NbFeSn (space group F-43m) / DFT (r2SCAN) / net spin moment 0.3 μB per atom
SrV2O5 (space group Cccm) / r2SCAN+U / net spin moment 0.2 μB per atom
La2MnPN2 (space group P4/mmm) / DFT (r2SCAN) / net spin moment 0.0 μB per atom
CsPdF4 (space group C2/c) / DFT (r2SCAN) / net spin moment 0.0 μB per atom